Relaxed structures from a DFT study of an O vacancy holding one H in amorphous Ga-Sn oxide (Ga:Sn = 1:1)

They can include metastable forms and reference structures, such as a clean host or a free molecule. Learned potentials proposed many of the starting structures, and made any amorphous part.

A periodic cell (Ga28O98Sn28), relaxed in r2SCAN:
154
Lattice="12.3289 0 0 0 12.3289 0 0 0 12.3289" pbc="T T T"
O 3.795 4.908 0.115
Ga 11.244 11.368 0.162
O 5.688 2.835 0.265
Sn 8.18 6.725 0.281
O 6.156 0.103 0.434
O 6.76 5.265 0.558
Sn 2.403 6.474 0.607
O 4.347 7.287 0.615
Sn 0.586 3.221 0.792
O 9.621 5.213 0.79
Sn 11.605 8.201 0.761
O 1.334 8.336 0.805
O 9.599 8.014 0.933
O 10.178 0.406 0.97
Sn 3.787 3.106 0.956
O 8.454 2.381 1.106
Sn 2.035 0.394 1.179
O 8.455 10.486 1.198
O 5.226 10.109 1.325
O 7.141 7.893 1.602
Sn 6.992 3.631 1.674
O 3.776 1.264 1.836
O 11.972 10.342 1.763
Sn 6.861 11.365 1.96
O 0.518 1.5 2.054
O 2.233 3.664 2.074
Ga 1.567 9.54 2.167
O 12.121 4.357 2.28
Sn 5.217 7.988 2.256
O 11.731 7.012 2.356
O 2.485 11.148 2.354
Ga 9.384 1.12 2.474
Sn 8.705 9.001 2.512
Sn 10.167 4.545 2.581
O 2.434 6.348 2.571
O 5.284 3.305 2.734
O 7.692 0.64 3.014
O 8.126 4.726 3.028
O 3.174 8.763 3.009
O 10.319 2.605 3.168
Ga 4.121 10.48 3.335
Sn 1.409 4.935 3.436
O 5.546 6.341 3.439
O 5.333 11.939 3.4
O 10.571 0.12 3.63
Sn 4.79 1.55 3.592
O 10.412 9.062 3.608
O 7.79 10.477 3.732
O 5.508 9.222 3.781
Sn 12.008 1.641 3.942
O 0.717 9.242 3.911
Sn 11.553 10.73 3.864
O 8.106 7.781 4.011
Ga 11.397 7.393 4.117
O 10.579 5.516 4.259
Ga 7.394 6.115 4.392
O 0.739 12.241 4.378
O 0.717 3.331 4.525
O 3.14 1.557 4.633
O 3.119 4.401 4.704
Ga 7.242 12.214 4.748
O 0.913 6.505 4.85
Sn 2.319 8.525 4.939
O 6.252 1.577 5.004
Ga 7.029 9.154 5.025
O 3.187 10.483 5.044
O 6.353 4.627 5.103
Sn 4.606 5.628 5.077
O 8.906 3.124 5.59
Sn 2.412 12.282 5.633
O 3.662 7.308 5.726
Ga 7.044 3.075 5.769
Ga 2.064 3.269 5.789
Ga 9.801 4.765 5.783
O 6.421 10.855 5.786
O 11.411 1.755 5.927
O 6.339 7.575 5.868
O 11.038 10.551 5.859
O 8.619 0.171 5.98
O 8.548 6.069 5.987
O 11.149 7.54 6.021
O 8.565 9.299 6.276
Ga 9.659 1.624 6.562
Ga 9.346 7.667 6.662
O 1.296 8.581 6.713
O 1.803 1.697 6.761
Ga 9.322 10.924 6.766
O 4.017 0.115 6.908
Sn 0.363 6.298 6.868
O 11.144 4.895 7.048
Ga 0.044 9.923 6.959
O 1.106 11.478 6.984
O 1.61 4.562 7.101
Ga 5.288 11.124 7.112
O 4.853 5.519 7.202
Sn 5.123 7.565 7.389
O 6.738 2.844 7.53
Sn 0.098 0.877 7.556
O 10.515 0.188 7.695
O 4.574 9.525 7.702
O 9.58 2.728 8.16
O 3.929 2.928 8.289
O 9.503 7.406 8.448
Ga 11.085 3.769 8.524
O 11.306 9.779 8.516
O 6.05 12.163 8.454
O 0.142 2.603 8.616
Sn 5.544 4.169 8.586
O 3.447 7.449 8.604
Ga 1.984 3.136 8.7
O 8.83 10.95 8.674
Sn 4.201 0.902 8.809
O 7.468 4.965 8.776
O 0.377 6.924 8.812
O 6.59 7.805 8.812
Ga 8.011 3.152 9.12
Sn 3.153 9.344 9.213
Ga 8.125 6.596 9.262
O 3.222 11.339 9.251
Ga 10.593 11.483 9.277
O 0.077 12.171 9.317
O 2.344 1.392 9.526
Ga 7.447 11.7 9.61
O 1.96 4.635 9.749
Ga 3.165 6.008 9.736
Sn 12.002 8.55 9.928
O 6.329 2.876 9.971
O 11.329 4.76 10.035
O 1.368 9.669 9.987
O 4.884 5.478 10.056
Ga 6.162 8.72 10.363
Sn 1.681 11.966 10.433
Ga 0.552 5.711 10.551
O 4.866 0.595 10.684
O 7.868 0.841 10.699
O 9.029 3.213 10.726
O 4.422 9.292 10.769
O 6.69 10.44 10.759
O 8.971 6.125 10.878
O 10.321 12.162 10.939
O 2.197 6.938 10.974
O 11.757 7.137 11.312
Ga 6.262 1.589 11.372
Ga 10.089 4.593 11.399
O 6.627 7.278 11.357
O 11.319 9.662 11.595
Sn 9.573 1.559 11.76
Sn 4.923 11.106 11.801
Ga 5.306 5.925 11.893
O 2.981 11.576 12.019
O 0.57 12.193 12.133
O 11.118 2.977 12.196
O 2.169 2.158 12.293
O 0.916 5.083 12.314

A periodic cell (Ga28HO97Sn28, charge +1), relaxed in r2SCAN:
154
Lattice="12.3289 0 0 0 12.3289 0 0 0 12.3289" pbc="T T T"
O 3.798 4.903 0.109
Ga 11.271 11.382 0.162
O 5.709 2.817 0.262
Sn 8.172 6.715 0.255
O 6.182 0.072 0.428
O 6.757 5.261 0.556
Sn 2.405 6.467 0.611
O 4.344 7.283 0.617
Sn 11.581 8.201 0.745
Sn 0.6 3.23 0.8
O 9.631 5.236 0.775
O 9.557 8.075 0.85
O 1.303 8.311 0.839
O 10.194 0.411 0.947
Sn 3.808 3.104 0.951
O 8.487 2.409 1.066
Sn 2.062 0.408 1.174
O 5.226 10.088 1.336
O 8.446 10.538 1.381
O 7.135 7.878 1.611
Sn 7.011 3.624 1.662
O 3.83 1.243 1.778
O 11.951 10.35 1.76
Sn 6.792 11.372 2.012
O 0.53 1.507 2.059
O 2.262 3.648 2.089
Ga 1.543 9.557 2.161
O 12.161 4.385 2.284
O 11.57 7 2.334
Sn 5.2 7.983 2.264
Ga 9.417 1.184 2.415
O 2.474 11.151 2.355
Sn 8.717 8.952 2.492
Sn 10.212 4.617 2.572
O 2.45 6.338 2.58
O 5.303 3.292 2.734
O 7.703 0.71 2.927
O 8.142 4.748 3.012
O 3.175 8.758 2.996
O 10.34 2.655 3.145
Ga 4.079 10.47 3.352
O 5.32 11.913 3.427
Sn 1.446 4.915 3.454
O 5.547 6.337 3.454
O 10.518 0.16 3.644
Sn 4.794 1.532 3.573
O 10.376 9.098 3.618
O 5.523 9.23 3.799
Sn 12.005 1.666 3.946
O 0.685 9.248 3.894
Sn 11.524 10.766 3.852
O 8.111 7.776 4.004
O 7.68 10.61 3.975
Ga 11.406 7.412 4.113
O 10.592 5.524 4.284
Ga 7.386 6.06 4.347
O 0.686 12.233 4.378
O 3.112 1.419 4.495
O 0.68 3.371 4.564
Ga 7.435 0.045 4.652
O 3.087 4.354 4.772
O 0.886 6.593 4.795
Sn 2.275 8.459 4.907
O 6.282 1.546 4.993
Ga 7.046 9.05 4.984
O 3.157 10.439 5.048
O 6.336 4.587 5.087
Sn 4.588 5.588 5.083
O 8.9 3.104 5.604
Sn 2.406 12.268 5.598
O 3.663 7.291 5.704
Ga 7.039 3.064 5.792
Ga 9.793 4.757 5.785
H 6.23 10.806 5.815
O 11.416 1.777 5.937
O 8.52 6.058 5.945
O 6.338 7.55 5.872
O 11.001 10.55 5.862
Ga 1.895 3.431 5.96
O 11.089 7.594 6.005
O 8.568 0.171 6.079
O 8.448 9.324 6.313
Ga 9.677 1.635 6.607
Ga 9.281 7.665 6.642
O 1.826 1.727 6.721
O 1.25 8.561 6.699
Ga 9.333 10.905 6.791
O 4.032 0.081 6.874
Sn 0.307 6.421 6.869
Ga 0.035 9.941 6.947
Ga 5.307 11.077 7.021
O 1.109 11.485 6.966
O 1.55 4.832 7.095
O 11.113 4.948 7.057
O 4.85 5.486 7.202
Sn 5.106 7.535 7.38
Sn 0.133 0.895 7.548
O 6.72 2.803 7.543
O 10.544 0.21 7.697
O 4.584 9.5 7.68
O 9.621 2.751 8.174
O 3.919 2.885 8.371
O 9.472 7.42 8.42
O 6.08 12.079 8.386
Ga 11.138 3.804 8.508
O 11.325 9.801 8.518
O 0.218 2.637 8.596
Sn 5.544 4.146 8.603
O 3.426 7.433 8.584
O 7.469 4.95 8.736
O 8.865 10.945 8.676
Sn 4.238 0.825 8.784
O 0.351 6.971 8.841
O 6.576 7.773 8.799
Ga 2.047 3.006 8.983
Ga 8.033 3.159 9.121
Ga 8.119 6.578 9.24
Sn 3.174 9.321 9.203
O 3.236 11.306 9.225
Ga 10.626 11.502 9.271
O 0.111 12.189 9.311
O 2.398 1.3 9.607
Ga 7.458 11.679 9.597
Ga 3.163 6.002 9.728
O 1.961 4.627 9.767
Sn 12.002 8.57 9.939
O 6.362 2.888 9.991
O 11.353 4.764 10.039
O 1.392 9.67 10.011
O 4.881 5.474 10.051
Ga 6.178 8.706 10.341
Sn 1.689 11.865 10.444
O 4.946 0.539 10.638
Ga 0.55 5.739 10.559
O 7.892 0.828 10.675
O 9.048 3.218 10.719
O 4.44 9.277 10.758
O 6.725 10.414 10.758
O 8.963 6.111 10.853
O 10.357 12.17 10.931
O 2.2 6.938 10.971
O 11.74 7.146 11.318
Ga 6.293 1.576 11.366
Ga 10.104 4.596 11.392
O 6.618 7.274 11.358
O 11.334 9.679 11.591
Sn 9.601 1.564 11.728
Sn 4.951 11.081 11.793
Ga 5.303 5.922 11.89
O 3.016 11.566 12.018
O 0.603 12.176 12.141
O 11.139 2.985 12.19
O 2.177 2.178 12.286
O 0.924 5.094 12.318

A periodic cell (Ga28HO97Sn28, charge +1), relaxed in HSE06:
154
Lattice="12.3289 0 0 0 12.3289 0 0 0 12.3289" pbc="T T T"
O 3.801 4.897 0.125
Ga 11.286 11.38 0.159
O 5.695 2.806 0.255
Sn 8.175 6.694 0.252
O 6.18 0.058 0.449
O 6.764 5.24 0.545
Sn 2.402 6.459 0.612
O 4.344 7.264 0.638
Sn 11.583 8.204 0.738
Sn 0.599 3.232 0.809
O 9.63 5.221 0.778
O 9.557 8.057 0.842
O 1.3 8.305 0.84
O 10.179 0.39 0.932
Sn 3.8 3.103 0.957
O 8.485 2.402 1.061
Sn 2.067 0.408 1.173
O 5.242 10.068 1.32
O 8.416 10.503 1.412
Sn 7.008 3.606 1.643
O 7.143 7.834 1.618
O 3.81 1.258 1.789
O 11.946 10.343 1.762
Sn 6.78 11.352 2.033
O 0.543 1.508 2.059
O 2.258 3.657 2.087
Ga 1.539 9.548 2.162
O 12.152 4.392 2.276
O 11.568 7.026 2.323
Sn 5.211 7.985 2.259
O 2.475 11.14 2.331
Ga 9.424 1.162 2.407
Sn 8.723 8.916 2.483
Sn 10.199 4.578 2.565
O 2.423 6.333 2.567
O 5.321 3.259 2.719
O 7.716 0.69 2.92
O 8.129 4.724 2.996
O 3.162 8.754 3.014
O 10.349 2.632 3.132
Sn 1.438 4.916 3.448
Ga 4.06 10.463 3.361
O 5.296 11.909 3.399
O 5.531 6.357 3.478
O 10.543 0.148 3.628
Sn 4.801 1.518 3.565
O 10.366 9.099 3.615
O 5.519 9.236 3.776
Sn 11.527 10.754 3.85
Sn 12.016 1.651 3.94
O 0.685 9.261 3.892
O 8.085 7.782 4
O 7.645 10.63 3.997
Ga 11.4 7.399 4.102
O 10.567 5.511 4.255
Ga 7.37 6.049 4.319
O 0.693 12.233 4.378
O 3.144 1.404 4.511
O 0.686 3.363 4.541
Ga 7.459 0.059 4.655
O 3.071 4.387 4.781
O 0.867 6.6 4.783
Sn 2.26 8.46 4.908
O 6.294 1.546 4.974
Ga 7.033 9.06 4.981
O 3.139 10.446 5.049
O 6.311 4.593 5.082
Sn 4.576 5.606 5.104
O 8.895 3.112 5.606
Sn 2.408 12.277 5.601
O 3.648 7.302 5.716
Ga 7.031 3.075 5.78
Ga 9.784 4.768 5.774
H 6.209 10.814 5.819
O 11.426 1.777 5.924
O 8.501 6.057 5.912
O 6.317 7.585 5.892
O 11.001 10.548 5.863
Ga 1.866 3.459 5.96
O 11.06 7.567 5.985
O 8.594 0.18 6.076
O 8.445 9.331 6.305
Ga 9.692 1.648 6.604
Ga 9.252 7.661 6.623
O 1.825 1.746 6.711
O 1.213 8.562 6.673
Ga 9.33 10.904 6.785
O 4.016 0.08 6.901
Sn 0.279 6.444 6.861
Ga 0.038 9.965 6.955
Ga 5.296 11.083 7.035
O 1.105 11.507 6.956
O 1.514 4.871 7.066
O 11.097 4.958 7.052
O 4.854 5.5 7.216
Sn 5.102 7.547 7.396
Sn 0.146 0.913 7.543
O 6.717 2.834 7.53
O 10.573 0.234 7.7
O 4.585 9.507 7.705
O 9.627 2.768 8.166
O 3.932 2.877 8.402
O 9.433 7.416 8.395
O 6.083 12.088 8.387
Ga 11.149 3.816 8.501
O 11.352 9.813 8.54
O 0.234 2.651 8.583
Sn 5.548 4.143 8.61
O 3.44 7.453 8.612
O 8.883 10.979 8.666
Sn 4.247 0.823 8.799
O 7.458 4.95 8.755
O 0.335 6.989 8.831
O 6.555 7.764 8.824
Ga 2.059 2.998 9.011
Ga 8.041 3.17 9.115
Ga 8.11 6.576 9.245
Sn 3.204 9.335 9.235
O 3.241 11.311 9.237
Ga 10.648 11.521 9.263
O 0.144 12.2 9.302
O 2.419 1.302 9.63
Ga 7.463 11.68 9.598
O 1.957 4.642 9.738
Ga 3.167 6.005 9.73
Sn 12.042 8.584 9.948
O 6.379 2.869 9.977
O 11.358 4.758 10.045
O 1.42 9.675 10.018
O 4.872 5.451 10.063
Ga 6.186 8.704 10.364
Sn 1.704 11.874 10.449
O 4.973 0.522 10.635
Ga 0.551 5.739 10.561
O 7.9 0.808 10.703
O 9.067 3.197 10.71
O 6.726 10.415 10.75
O 4.455 9.29 10.782
O 8.96 6.099 10.856
O 10.394 12.191 10.921
O 2.203 6.925 10.98
O 11.759 7.162 11.312
Ga 6.301 1.57 11.367
Ga 10.105 4.579 11.395
O 6.62 7.265 11.373
O 11.346 9.677 11.594
Sn 9.606 1.555 11.729
Sn 4.965 11.084 11.808
Ga 5.304 5.911 11.9
O 3.037 11.594 12.012
O 0.625 12.157 12.144
O 11.142 2.974 12.202
O 2.17 2.184 12.301
O 0.936 5.081 12.311

A periodic cell (Ga28O98Sn28), relaxed in HSE06:
154
Lattice="12.3289 0 0 0 12.3289 0 0 0 12.3289" pbc="T T T"
O 3.795 4.904 0.125
O 5.686 2.834 0.248
Ga 11.259 11.376 0.171
Sn 8.184 6.709 0.282
O 6.176 0.082 0.438
O 6.765 5.252 0.551
Sn 2.399 6.472 0.608
O 4.346 7.268 0.629
Sn 0.59 3.233 0.809
O 9.615 5.196 0.793
Sn 11.595 8.216 0.765
O 1.325 8.329 0.815
O 9.588 8.007 0.927
O 10.167 0.395 0.96
Sn 3.79 3.112 0.964
O 8.449 2.371 1.1
Sn 2.061 0.405 1.171
O 8.443 10.45 1.212
O 5.267 10.071 1.283
O 7.144 7.846 1.619
Sn 6.994 3.619 1.655
O 3.803 1.263 1.779
O 11.956 10.334 1.758
Sn 6.861 11.331 1.959
O 0.543 1.506 2.058
O 2.239 3.665 2.086
Ga 1.563 9.55 2.161
O 12.121 4.372 2.279
O 11.703 7.026 2.334
Sn 5.222 7.981 2.251
O 2.493 11.147 2.332
Ga 9.391 1.109 2.47
Sn 8.699 8.977 2.518
Sn 10.161 4.527 2.579
O 2.432 6.329 2.56
O 5.301 3.262 2.714
O 7.708 0.604 3.003
O 8.113 4.701 3.015
O 3.158 8.758 3.013
O 10.335 2.595 3.151
O 5.339 11.899 3.345
Sn 1.409 4.936 3.437
Ga 4.096 10.465 3.37
Sn 4.82 1.498 3.547
O 5.513 6.348 3.467
O 10.587 0.122 3.617
O 10.407 9.066 3.601
O 7.786 10.457 3.729
O 5.499 9.217 3.759
Sn 12.025 1.638 3.938
O 0.717 9.282 3.898
Sn 11.546 10.73 3.863
O 8.085 7.774 4.013
Ga 11.385 7.384 4.093
O 10.551 5.51 4.242
Ga 7.359 6.103 4.371
O 0.716 12.235 4.388
O 3.162 1.393 4.501
O 0.68 3.367 4.532
Ga 7.274 12.207 4.743
O 3.061 4.395 4.771
O 0.875 6.585 4.792
Sn 2.279 8.482 4.913
O 6.267 1.561 4.97
Ga 7.011 9.158 5.015
O 6.314 4.616 5.094
Sn 4.568 5.608 5.094
O 3.158 10.457 5.056
O 8.895 3.121 5.599
Sn 2.418 12.285 5.606
O 3.648 7.304 5.721
Ga 7.027 3.068 5.752
Ga 9.783 4.77 5.778
O 6.4 10.869 5.758
O 11.429 1.776 5.918
Ga 1.868 3.461 5.942
O 6.326 7.597 5.881
O 11.03 10.556 5.866
O 8.642 0.17 5.985
O 8.51 6.054 5.958
O 11.082 7.545 5.99
O 8.539 9.309 6.273
Ga 9.68 1.635 6.564
Ga 9.28 7.657 6.637
O 1.819 1.759 6.708
O 1.228 8.571 6.679
Ga 9.317 10.914 6.762
O 3.997 0.107 6.93
Sn 0.292 6.434 6.86
O 11.108 4.947 7.048
Ga 0.047 9.97 6.968
O 1.118 11.514 6.97
O 1.524 4.854 7.079
Ga 5.276 11.115 7.093
O 4.85 5.507 7.217
Sn 5.114 7.555 7.386
Sn 0.138 0.914 7.537
O 6.723 2.86 7.515
O 10.567 0.241 7.699
O 4.584 9.514 7.708
O 9.615 2.76 8.156
O 3.923 2.896 8.409
O 9.448 7.413 8.418
O 6.062 12.141 8.434
Ga 11.13 3.81 8.502
O 11.345 9.818 8.546
O 0.218 2.651 8.582
Sn 5.551 4.153 8.602
O 3.448 7.455 8.61
O 8.868 10.998 8.66
Sn 4.231 0.852 8.823
O 7.46 4.955 8.786
O 0.331 6.988 8.832
O 6.558 7.772 8.828
Ga 2.042 3.014 8.984
Ga 8.036 3.163 9.112
Sn 3.197 9.335 9.235
Ga 8.114 6.585 9.266
O 3.237 11.315 9.253
Ga 10.63 11.534 9.264
O 0.128 12.204 9.304
O 2.39 1.313 9.619
Ga 7.459 11.697 9.604
O 1.95 4.646 9.742
Ga 3.167 6.007 9.727
O 6.367 2.855 9.96
O 11.346 4.755 10.047
Sn 12.025 8.583 9.954
O 1.407 9.674 10.007
O 4.872 5.452 10.065
Ga 6.179 8.708 10.372
Sn 1.687 11.877 10.449
Ga 0.543 5.742 10.562
O 4.922 0.556 10.671
O 7.89 0.819 10.714
O 9.052 3.195 10.723
O 6.701 10.43 10.735
O 4.444 9.287 10.782
O 8.968 6.112 10.88
O 10.377 12.199 10.931
O 2.201 6.926 10.974
O 11.763 7.166 11.324
Ga 6.285 1.577 11.377
Ga 10.094 4.579 11.402
O 6.631 7.269 11.371
O 11.329 9.674 11.6
Sn 9.584 1.557 11.762
Sn 4.952 11.094 11.812
Ga 5.306 5.916 11.901
O 3.016 11.584 12.012
O 0.606 12.157 12.146
O 11.13 2.971 12.207
O 2.16 2.187 12.301
O 0.929 5.084 12.313

A periodic cell (Ga28HO97Sn28, charge -1), relaxed in r2SCAN:
154
Lattice="12.3289 0 0 0 12.3289 0 0 0 12.3289" pbc="T T T"
O 3.785 4.92 0.12
O 5.68 2.828 0.244
Ga 11.25 11.377 0.178
Sn 8.159 6.753 0.287
O 6.162 0.096 0.469
O 6.75 5.279 0.548
Sn 2.38 6.474 0.594
O 4.323 7.309 0.583
Sn 0.574 3.227 0.811
O 9.613 5.234 0.806
Sn 11.558 8.194 0.75
O 1.286 8.328 0.79
Sn 3.783 3.118 0.947
O 9.549 8.071 0.941
O 10.162 0.403 1.001
O 8.416 2.353 1.141
Sn 2.031 0.407 1.187
O 8.423 10.551 1.345
O 5.184 10.119 1.375
O 7.109 7.92 1.607
Sn 6.972 3.644 1.668
O 3.753 1.285 1.848
O 11.94 10.34 1.777
O 0.512 1.504 2.066
O 2.232 3.665 2.077
Sn 6.8 11.401 2.076
Ga 1.511 9.53 2.152
O 12.128 4.365 2.305
Sn 5.176 7.955 2.261
O 2.429 11.137 2.328
O 11.663 7.02 2.353
Ga 9.35 1.093 2.524
O 2.391 6.36 2.549
Sn 10.171 4.542 2.588
Sn 8.655 9.016 2.574
O 5.243 3.338 2.686
O 8.127 4.712 3.029
O 3.114 8.757 2.976
O 7.68 0.609 3.135
O 10.316 2.596 3.171
Ga 4.068 10.47 3.267
O 5.495 6.281 3.359
O 5.223 11.968 3.404
Sn 1.44 4.926 3.459
Sn 4.754 1.608 3.603
O 10.372 9.072 3.646
O 10.575 0.121 3.655
O 5.41 9.165 3.822
O 0.671 9.214 3.912
O 7.632 10.419 3.881
Sn 11.542 10.729 3.882
Sn 12.011 1.645 3.959
O 8.071 7.731 4.022
Ga 11.407 7.396 4.127
O 10.579 5.512 4.266
Ga 7.414 6.051 4.421
O 0.744 12.242 4.394
O 0.745 3.321 4.54
O 3.105 1.609 4.655
O 3.158 4.438 4.708
O 0.905 6.494 4.841
Sn 2.31 8.554 4.931
Ga 7.108 12.252 4.944
O 6.216 1.722 4.963
Ga 6.956 8.981 5.043
O 3.142 10.488 4.984
O 6.358 4.609 5.082
Sn 4.653 5.69 5.107
O 8.944 3.125 5.614
Sn 2.429 12.276 5.646
O 3.607 7.323 5.74
Ga 7.081 3.111 5.787
Ga 2.138 3.237 5.768
Ga 9.844 4.76 5.804
O 6.228 7.253 5.764
O 11.434 1.761 5.949
O 11.052 10.549 5.883
O 8.668 0.165 6.009
O 8.586 6.057 6.014
O 11.172 7.525 6.033
O 8.588 9.267 6.276
H 6.194 9.654 6.306
Ga 9.685 1.619 6.598
Ga 9.39 7.655 6.694
O 1.293 8.583 6.71
Ga 5.64 11.292 6.696
O 4.076 0.063 6.835
O 1.834 1.687 6.796
Ga 9.344 10.897 6.77
Sn 0.409 6.281 6.867
Ga 0.06 9.926 6.985
O 1.119 11.476 6.998
O 1.644 4.54 7.083
O 11.184 4.889 7.066
O 4.811 5.529 7.246
Sn 5.097 7.636 7.355
O 6.781 2.849 7.542
Sn 0.127 0.882 7.58
O 4.537 9.578 7.641
O 10.554 0.202 7.733
O 9.602 2.735 8.191
O 3.972 2.887 8.239
O 6.109 12.11 8.359
Ga 11.117 3.761 8.54
O 9.509 7.4 8.478
O 11.334 9.778 8.543
O 0.179 2.603 8.643
Sn 5.542 4.169 8.581
O 3.453 7.463 8.617
Sn 4.247 0.815 8.736
Ga 2.04 3.121 8.686
O 8.864 10.943 8.679
O 7.468 4.971 8.788
O 0.388 6.909 8.813
O 6.591 7.817 8.77
Ga 8.019 3.163 9.134
Sn 3.188 9.402 9.133
O 3.2 11.384 9.233
Ga 8.113 6.603 9.272
Ga 10.618 11.485 9.3
O 0.108 12.177 9.345
O 2.417 1.415 9.545
Ga 7.446 11.689 9.586
O 1.977 4.629 9.732
Ga 3.167 6.02 9.713
Sn 12.07 8.556 9.947
O 6.337 2.885 9.975
O 1.418 9.668 9.986
O 11.324 4.751 10.055
O 4.878 5.468 10.069
Ga 6.16 8.738 10.319
Ga 0.558 5.697 10.543
Sn 1.719 12.017 10.452
O 4.958 0.524 10.615
O 7.878 0.828 10.699
O 4.433 9.337 10.738
O 9.012 3.216 10.761
O 6.739 10.428 10.771
O 8.96 6.132 10.895
O 2.17 6.917 10.966
O 10.34 12.175 10.96
O 11.743 7.134 11.305
O 6.623 7.296 11.333
Ga 6.27 1.582 11.359
Ga 10.076 4.601 11.416
O 11.326 9.67 11.598
Sn 9.555 1.555 11.792
Sn 4.958 11.099 11.813
Ga 5.292 5.941 11.881
O 3.024 11.635 12.023
O 0.584 12.18 12.149
O 11.095 2.981 12.231
O 2.151 2.167 12.294
O 0.898 5.072 12.31

A periodic cell (Ga28HO97Sn28, charge -1), relaxed in HSE06:
154
Lattice="12.3289 0 0 0 12.3289 0 0 0 12.3289" pbc="T T T"
O 0.9 5.08 0.001
O 3.779 4.915 0.122
O 5.681 2.816 0.225
Ga 11.262 11.38 0.177
Sn 8.163 6.733 0.292
O 6.174 0.061 0.463
O 6.754 5.261 0.549
Sn 2.374 6.473 0.61
O 4.319 7.28 0.609
Sn 0.577 3.239 0.831
O 9.609 5.215 0.811
Sn 11.548 8.212 0.759
O 1.279 8.322 0.799
O 9.54 8.052 0.949
O 10.156 0.387 0.977
Sn 3.785 3.126 0.952
O 8.426 2.355 1.127
Sn 2.058 0.417 1.16
O 5.213 10.078 1.339
O 8.405 10.499 1.34
O 7.116 7.864 1.638
Sn 6.973 3.626 1.652
O 3.786 1.28 1.775
O 11.925 10.326 1.768
O 0.538 1.504 2.063
O 2.234 3.665 2.089
Ga 1.508 9.542 2.145
Sn 6.8 11.358 2.061
O 12.119 4.374 2.313
O 11.655 7.039 2.335
Sn 5.182 7.955 2.256
O 2.437 11.142 2.301
Ga 9.38 1.094 2.499
Sn 10.155 4.522 2.593
O 2.404 6.335 2.555
Sn 8.646 8.993 2.585
O 5.241 3.313 2.654
O 8.108 4.686 3.021
O 3.1 8.753 2.975
O 7.717 0.577 3.079
O 10.338 2.586 3.163
Ga 4.047 10.463 3.284
O 5.239 11.937 3.347
O 5.469 6.309 3.405
Sn 1.433 4.928 3.463
O 10.6 0.122 3.629
Sn 4.772 1.564 3.55
O 10.366 9.081 3.64
O 5.402 9.175 3.791
O 0.674 9.255 3.899
O 7.63 10.417 3.867
Sn 11.538 10.729 3.879
Sn 12.041 1.636 3.953
O 8.04 7.756 4.049
Ga 11.395 7.389 4.104
O 10.539 5.525 4.247
Ga 7.36 6.082 4.418
O 0.72 12.227 4.404
O 3.116 1.432 4.503
O 0.716 3.354 4.551
O 3.098 4.418 4.781
O 0.853 6.57 4.787
O 6.271 1.775 4.854
Sn 2.281 8.52 4.905
Ga 7.218 12.319 4.868
O 3.114 10.459 4.983
O 6.326 4.641 5.09
Sn 4.602 5.671 5.12
Ga 6.905 9.025 5.055
O 8.946 3.155 5.625
Sn 2.45 12.273 5.609
O 3.577 7.302 5.735
Ga 7.078 3.142 5.761
Ga 9.824 4.8 5.807
O 6.207 7.324 5.808
O 11.476 1.788 5.938
O 11.039 10.553 5.889
O 8.744 0.202 5.981
Ga 1.926 3.455 5.952
O 8.544 6.072 6
O 11.094 7.55 6.005
H 6.025 9.798 6.242
O 8.51 9.308 6.297
Ga 9.733 1.661 6.595
Ga 5.756 11.469 6.592
O 1.869 1.754 6.745
Ga 9.312 7.679 6.674
O 1.223 8.572 6.675
O 4.093 0.053 6.834
Ga 9.337 10.913 6.754
Sn 0.332 6.441 6.863
Ga 0.065 9.977 6.989
O 1.144 11.513 6.978
O 1.548 4.853 7.079
O 11.149 4.955 7.071
O 4.813 5.482 7.252
Sn 5.062 7.573 7.394
O 6.771 2.86 7.513
Sn 0.182 0.916 7.562
O 10.615 0.27 7.733
O 4.53 9.464 7.726
O 9.651 2.777 8.183
O 6.143 12.117 8.334
O 3.967 2.828 8.398
Ga 11.179 3.809 8.519
O 9.461 7.428 8.455
O 0.259 2.643 8.612
Sn 5.554 4.127 8.599
O 3.401 7.381 8.637
O 11.367 9.819 8.562
O 8.901 11.009 8.652
Sn 4.263 0.715 8.752
O 7.469 4.951 8.792
O 0.329 6.976 8.841
O 6.568 7.745 8.802
Ga 2.108 2.966 9.003
Ga 8.057 3.171 9.118
Sn 3.212 9.315 9.19
O 3.22 11.301 9.232
Ga 8.113 6.583 9.269
Ga 10.654 11.542 9.276
O 0.159 12.191 9.322
O 2.45 1.275 9.632
Ga 7.46 11.684 9.582
Ga 3.165 5.956 9.743
O 1.954 4.594 9.765
O 6.394 2.845 9.958
Sn 12.049 8.579 9.966
O 1.434 9.651 10.026
O 11.343 4.748 10.071
O 4.877 5.414 10.086
Ga 6.169 8.709 10.321
Sn 1.718 11.855 10.458
O 5.012 0.467 10.599
Ga 0.543 5.729 10.571
O 7.902 0.794 10.725
O 9.044 3.195 10.749
O 6.736 10.407 10.729
O 4.448 9.295 10.781
O 8.954 6.116 10.898
O 10.398 12.213 10.944
O 2.173 6.887 10.979
O 11.738 7.161 11.325
Ga 6.289 1.558 11.359
Ga 10.082 4.585 11.422
O 6.617 7.288 11.37
O 11.315 9.677 11.6
Sn 9.571 1.553 11.784
Sn 4.98 11.068 11.817
Ga 5.295 5.928 11.895
O 3.054 11.617 12.012
O 11.11 2.974 12.242
O 0.62 12.129 12.153
O 2.14 2.199 12.297
